| crystal | system | theory | remark | specific resistance added to the clean boundary's [fΩ m²] | specific resistance [fΩ m²] | mean electron reflection probability (incident from the (1 -5 5) grain) [%] | mean electron reflection probability (incident from the (-7 -1 1) grain) [%] | Landauer conductance per area [×10¹⁵ S/m²] |
|---|---|---|---|---|---|---|---|---|
| O at the asymmetric 61.9° grain boundary (1 -5 5)/(-7 -1 1) (Σ17) in fluorite CoSi2 | minimum-energy arrangement found, solute density 3.96 atoms nm⁻² | PBEsol + Landauer transport | the same calculation in r2SCAN missed its lab check on pure metals' clean boundaries; the solute changed the boundary's structure; a lower structure may exist; without spin, though a magnetic state lies lower; may not be converged | -0.3 | 2.56 | 67.4 | 67.2 | 0.2629 |